First-principles data

formula	space group	case	method	minimum H–Zn interatomic distance in charge state +1 [Å]	H displacement from the ideal lattice site, charge state +1 [Å]	minimum H–Zn interatomic distance in charge state -1 [Å]	H displacement from the ideal lattice site, charge state -1 [Å]
zincblende ZnS	No. 216	hydrogen at the sulfur position (HS)	DD-RSH-CAM	1.84	0.55	1.69	1.35